| Crystal | Symmetry | Case | Method | Result |
|---|---|---|---|---|
| CaBa3 | Fm-3m | - | r2SCAN | bulk modulus 10 GPa |
| RbTlPb2Cl6 | No. 146 | - | HSE06 | computed smallest direct gap 3.701 eV |
| CdGa4P4Se | No. 160 | +1% uniaxial strain along [0001] | MACE-MPA-0 (machine-learned potential) | energy relative to the unstrained cell 0.800 meV/atom; uniaxial stress, positive in tension 1.150 GPa |
| zircon-type LuVO4 | I41/amd | - | r2SCAN | mean electronic relative permittivity 4.143; long-wavelength refractive index (mean over directions) 2.035; birefringence (extraordinary less ordinary index) 0.179 |